Benchmark for V5P3N (P63/mcm)

Lattice constant a. Calculations give 6.828 Å with r2SCAN. Measurements give 6.88 Å (filled Mn5Si3 type).

Lattice constant c. Calculations give 5.066 Å with r2SCAN. Measurements give 4.771 Å (filled Mn5Si3 type).